We ran rev-vdW-DF2 on the reaction MoCl4(g) + N2H4(g) → Mo(s) + N2(g) + 4 HCl(g) (remark: this method missed its lab check, putting depositions too far uphill) and found that its electronic reaction energy ΔE_r is 0.26 eV, its reaction free energy at 200 °C with each gas at 1 bar is -1.98 eV, its reaction free energy at 300 °C with each gas at 1 bar is -2.36 eV and its reaction free energy at 400 °C with each gas at 1 bar is -2.73 eV.
When an O vacancy near the interface of SiO2 on the polar faces of 4H-SiC (0.4 Å into the amorphous SiO2 from interface 2, the C face, (000-1), of 4H-SiC against SiO2, total charge 0, reaction: Si-C + H2 → Si-H + H-C) is calculated with r2SCAN (remark: one path at one site in one model; not checked against measurements), the forward activation energy is 0.79 eV, the reverse barrier is 2.70 eV and the energy of reaction (final minus initial state) is -1.92 eV.
When substitutional iridium on the silicon site (IrSi) in α-quartz silicon dioxide (charge 0, spin 3/2, about C1 symmetry, nucleus: O with 2 Si at 1.60 to 1.61 Å, 4.1 Å from the atom with the most spin) is calculated with PBEsol on HSE06 geometries, the isotropic hyperfine interaction with the oxygen-17 nucleus is -1.09 MHz, the b(¹⁷O) in A∥ = a + 2b is -0.96 MHz, the ¹⁷O quadrupolar coupling constant C_Q is -4.93 MHz and the atomic spin population (Voronoi partitioning) is 0.017 electrons.
We ran B2GP-PLYP-D3(BJ)//ωB97X-D3(BJ) on the electron-impact fragmentation of HfBr4 gas into the cation HfBr3⁺ and the atomic anion Br⁻ (remark: not checked against measurements) and found that its thermochemical threshold E_th(0 K) is 8.90 eV.